DFT results

Electrons in Mg2AsN3 (Cmc21) was studied in r2SCAN + spin-orbit coupling, where its S (600 K, doping 1e+18 cm⁻³) equals -427 uV/K, its S (600 K, doping 1e+19 cm⁻³) equals -235 uV/K and its S (600 K, doping 1e+20 cm⁻³) equals -82 uV/K.
Within HSE06 + spin-orbit coupling, hole carriers in TlC3H2Se (P-1, no. 2) is found to have a S (600 K, doping 1e+18 cm⁻³) of 667 uV/K, a S (600 K, doping 1e+19 cm⁻³) of 468 uV/K, a S (600 K, doping 1e+20 cm⁻³) of 273 uV/K and a S (600 K, doping 1e+21 cm⁻³) of 94 uV/K.
Conduction electrons in cadmium metavanadate (CdV2O6) (C2/m, no. 12) was studied in HSE06 + spin-orbit coupling, where its S (600 K, doping 1e+18 cm⁻³) equals -791 uV/K, its S (600 K, doping 1e+19 cm⁻³) equals -592 uV/K, its S (600 K, doping 1e+20 cm⁻³) equals -394 uV/K and its S (600 K, doping 1e+21 cm⁻³) equals -198 uV/K.
Conduction electrons in BaCuAs (P-6m2, no. 187) was studied in HSE06 + spin-orbit coupling, where its S (600 K, doping 1e+18 cm⁻³) equals -27 uV/K, its S (600 K, doping 1e+19 cm⁻³) equals -585 uV/K, its S (600 K, doping 1e+20 cm⁻³) equals -418 uV/K and its S (600 K, doping 1e+21 cm⁻³) equals -220 uV/K.
Within HSE06 + spin-orbit coupling, conduction electrons in Cu2InGaTe2Se2 (C2, no. 5) is found to have a S (600 K, doping 1e+18 cm⁻³) of -296 uV/K, a S (600 K, doping 1e+19 cm⁻³) of -130 uV/K and a S (600 K, doping 1e+20 cm⁻³) of -73 uV/K.
Hole carriers in CaYCuSeS2 (Cmcm, no. 63) was studied in HSE06 + spin-orbit coupling, where its S (600 K, doping 1e+18 cm⁻³) equals 655 uV/K, its S (600 K, doping 1e+19 cm⁻³) equals 458 uV/K, its S (600 K, doping 1e+20 cm⁻³) equals 268 uV/K and its S (600 K, doping 1e+21 cm⁻³) equals 101 uV/K.
Conduction electrons in Ag2PdP2O7 (C2/c, no. 15) was studied in HSE06 + spin-orbit coupling, where its S (600 K, doping 1e+18 cm⁻³) equals -715 uV/K, its S (600 K, doping 1e+19 cm⁻³) equals -517 uV/K, its S (600 K, doping 1e+20 cm⁻³) equals -319 uV/K and its S (600 K, doping 1e+21 cm⁻³) equals -126 uV/K.
Within r2SCAN + spin-orbit coupling, hole carriers in Na2ZnGe2S6 (Cc, no. 9) is found to have a S (600 K, doping 1e+18 cm⁻³) of 682 uV/K, a S (600 K, doping 1e+19 cm⁻³) of 484 uV/K, a S (600 K, doping 1e+20 cm⁻³) of 291 uV/K and a S (600 K, doping 1e+21 cm⁻³) of 122 uV/K.
Within HSE06 + spin-orbit coupling, hole carriers in rock-salt calcium monotelluride (Fm-3m, no. 225) is found to have a S (600 K, doping 1e+18 cm⁻³) of 534 uV/K, a S (600 K, doping 1e+19 cm⁻³) of 337 uV/K, a S (600 K, doping 1e+20 cm⁻³) of 156 uV/K and a S (600 K, doping 1e+21 cm⁻³) of 46 uV/K.
Holes in Ge2OF4 (Cc) was studied in r2SCAN + spin-orbit coupling (remark: The holes are so heavy that they may hop rather than move in bands, which the calculation assumes), where its S (600 K, doping 1e+18 cm⁻³) equals 788 uV/K, its S (600 K, doping 1e+19 cm⁻³) equals 590 uV/K, its S (600 K, doping 1e+20 cm⁻³) equals 392 uV/K and its S (600 K, doping 1e+21 cm⁻³) equals 199 uV/K.
Within HSE06 + spin-orbit coupling, electrons in Na7Al3O8 (P-1) is found to have a S (600 K, doping 1e+18 cm⁻³) of -477 uV/K, a S (600 K, doping 1e+19 cm⁻³) of -282 uV/K and a S (600 K, doping 1e+20 cm⁻³) of -113 uV/K.
Electrons in AlH3 (R-3c) was studied in HSE06 + spin-orbit coupling, where its S (600 K, doping 1e+18 cm⁻³) equals -443 uV/K, its S (600 K, doping 1e+19 cm⁻³) equals -250 uV/K and its S (600 K, doping 1e+20 cm⁻³) equals -92 uV/K.
Within r2SCAN + spin-orbit coupling, conduction electrons in SrZn(OH)4·H2O (P-1, no. 2) is found to have a S (600 K, doping 1e+18 cm⁻³) of -485 uV/K, a S (600 K, doping 1e+19 cm⁻³) of -290 uV/K and a S (600 K, doping 1e+20 cm⁻³) of -118 uV/K.
Within r2SCAN + spin-orbit coupling, hole carriers in La4YN5 (I4, no. 79) (remark: The undoped crystal's own electrons and holes change the coefficient by 10 μV/K or more up to 10¹⁹ per cm³ at 600 K and up to 10²⁰ at 900 K, and the second set's often at heavier doping and lower temperature too. Those values, of which some even have their sign reversed, hang on the gap, and on giving electrons and holes the same relaxation time. r2SCAN usually makes a gap too narrow. HSE06 gives these bands a gap of 0.92 eV) is found to have a S (600 K, doping 1e+18 cm⁻³) of 88 uV/K, a S (600 K, doping 1e+19 cm⁻³) of 492 uV/K, a S (600 K, doping 1e+20 cm⁻³) of 320 uV/K and a S (600 K, doping 1e+21 cm⁻³) of 142 uV/K.
Within r2SCAN + spin-orbit coupling, conduction electrons in La3AlO6 (Cmc21, no. 36) is found to have a S (600 K, doping 1e+18 cm⁻³) of -729 uV/K, a S (600 K, doping 1e+19 cm⁻³) of -531 uV/K, a S (600 K, doping 1e+20 cm⁻³) of -335 uV/K and a S (600 K, doping 1e+21 cm⁻³) of -152 uV/K.
Within r2SCAN + spin-orbit coupling, hole carriers in ordered MgTe0.5Se0.5 (P3m1, no. 156) is found to have a S (600 K, doping 1e+18 cm⁻³) of 578 uV/K, a S (600 K, doping 1e+19 cm⁻³) of 380 uV/K, a S (600 K, doping 1e+20 cm⁻³) of 188 uV/K and a S (600 K, doping 1e+21 cm⁻³) of 57 uV/K.
Conduction electrons in Ba4MgSi2N6 (Fddd, no. 70) was studied in r2SCAN + spin-orbit coupling, where its S (600 K, doping 1e+18 cm⁻³) equals -628 uV/K, its S (600 K, doping 1e+19 cm⁻³) equals -430 uV/K, its S (600 K, doping 1e+20 cm⁻³) equals -236 uV/K and its S (600 K, doping 1e+21 cm⁻³) equals -74 uV/K.
Within r2SCAN + spin-orbit coupling, hole carriers in HgCdTeS (R3m, no. 160) (remark: The undoped crystal's own electrons and holes change the coefficient by 10 μV/K or more up to 10¹⁹ per cm³ at 300 K, up to 10¹⁹ at 600 K and up to 10²⁰ at 900 K, and the second set's often at heavier doping and lower temperature too. Those values, of which some even have their sign reversed, hang on the gap, and on giving electrons and holes the same relaxation time. r2SCAN can close a real gap. HSE06 gives these bands a gap of 0.04 eV) is found to have a S (600 K, doping 1e+18 cm⁻³) of 2 uV/K, a S (600 K, doping 1e+19 cm⁻³) of 64 uV/K, a S (600 K, doping 1e+20 cm⁻³) of 114 uV/K and a S (600 K, doping 1e+21 cm⁻³) of 46 uV/K.
Hole carriers in KSrAsO4·8H2O (I41md, no. 109) was studied in r2SCAN + spin-orbit coupling (remark: The holes are so heavy that they may hop rather than move in bands, which the calculation assumes), where its S (600 K, doping 1e+18 cm⁻³) equals 813 uV/K, its S (600 K, doping 1e+19 cm⁻³) equals 614 uV/K, its S (600 K, doping 1e+20 cm⁻³) equals 416 uV/K and its S (600 K, doping 1e+21 cm⁻³) equals 216 uV/K.
Conduction electrons in beta-zirconium(II) iodide was studied in HSE06 + spin-orbit coupling, where its S (600 K, doping 1e+18 cm⁻³) equals -529 uV/K, its S (600 K, doping 1e+19 cm⁻³) equals -518 uV/K, its S (600 K, doping 1e+20 cm⁻³) equals -324 uV/K and its S (600 K, doping 1e+21 cm⁻³) equals -128 uV/K.
Conduction electrons in silver tantalate (AgTaO3) (R-3c, no. 167) was studied in HSE06 + spin-orbit coupling, where its S (600 K, doping 1e+18 cm⁻³) equals -687 uV/K, its S (600 K, doping 1e+19 cm⁻³) equals -489 uV/K, its S (600 K, doping 1e+20 cm⁻³) equals -294 uV/K and its S (600 K, doping 1e+21 cm⁻³) equals -116 uV/K.
Within r2SCAN + spin-orbit coupling, conduction electrons in Y4Al4O11 (P1, no. 1) is found to have a S (600 K, doping 1e+18 cm⁻³) of -696 uV/K, a S (600 K, doping 1e+19 cm⁻³) of -498 uV/K, a S (600 K, doping 1e+20 cm⁻³) of -302 uV/K and a S (600 K, doping 1e+21 cm⁻³) of -123 uV/K.
Hole carriers in LaAlH6 (R-3m, no. 166) was studied in r2SCAN + spin-orbit coupling, where its S (600 K, doping 1e+18 cm⁻³) equals 699 uV/K, its S (600 K, doping 1e+19 cm⁻³) equals 501 uV/K, its S (600 K, doping 1e+20 cm⁻³) equals 305 uV/K and its S (600 K, doping 1e+21 cm⁻³) equals 132 uV/K.
Within r2SCAN + spin-orbit coupling, hole carriers in MgCd2O3 (P-3m1, no. 164) (remark: The undoped crystal's own electrons and holes change the coefficient by 10 μV/K or more up to 10¹⁸ per cm³ at 900 K, and the second set's often at heavier doping and lower temperature too. Those values hang on the gap, and on giving electrons and holes the same relaxation time. r2SCAN usually makes a gap too narrow. HSE06 gives these bands a gap of 2.08 eV) is found to have a S (600 K, doping 1e+18 cm⁻³) of 854 uV/K, a S (600 K, doping 1e+19 cm⁻³) of 656 uV/K, a S (600 K, doping 1e+20 cm⁻³) of 457 uV/K and a S (600 K, doping 1e+21 cm⁻³) of 260 uV/K.